DFT results

a GeSiO₄(100) slab (space group I4̄, tetragonal) was studied in r²SCAN, where its ionization energy equals 8.60 eV.
MgCdSeS (space group Pca21) was studied in r²SCAN, where its enthalpy of formation equals -1.19 eV per atom.
Ga₂BaGeS₆ (space group P1, triclinic) was studied in r²SCAN, where its lowest E_f (antisite pair) equals 0.16 eV.
Within r²SCAN, Co₃Y₂Si (space group R3̄m, rhombohedral) (remark: the magnetic order is undecided) is found to have a total magnetic moment per atom of 0.46 μB per atom.